First-principles data

Crystal & Case & Theory & Remark & Result \\
\hline
amorphous In-Ga-Zn oxide (In:Ga:Zn = 1:1:2) & H atom (neighbours Zn at 1.83 Å (which has 3 O), In at 1.88 Å (5 O); nearest O at 2.58 and 2.62 Å) at an O vacancy holding one H (charge 0; as H on metal; the missing O was bonded to 2 In and 2 Zn; nearest metals In at 1.9 Å, Zn at 2.0 Å, Zn at 2.2 Å, In at 2.7 Å and Zn at 3.5 Å) & r²SCAN & not checked against measurements; a learned potential made the glass; this form is never the stable one in HSE06 & Fermi contact term of the ¹H hyperfine interaction 63.4 MHz; ¹H hyperfine coupling tensor principal component (smallest in magnitude) 59.9 MHz; ¹H HFCC (intermediate-magnitude principal component) 61.0 MHz; largest-magnitude principal value of the ¹H hyperfine tensor 69.3 MHz \\
acetylacetone (enol) adsorbed on bare β-Mo2N(001) & coverage 0.69 per nm², intact & r2SCAN+rVV10 & the surface is metastable, as it has a lower form & Bader charge on the adsorbate (net, positive for electron loss) -1.18 e; ΔWF on adsorption -0.08 eV \\